Computed values

adsorbed NO on Ir(111) / optB88-vdW//rev-vdW-DF2 (remark: the same calculation in rev-vdW-DF2 missed its lab check on binding energies) / harmonic free energy of adsorption at 10 Pa (200 °C): -0.90 eV / harmonic free energy of adsorption at 10 Pa (300 °C): -0.65 eV / harmonic free energy of adsorption at 10 Pa (400 °C): -0.40 eV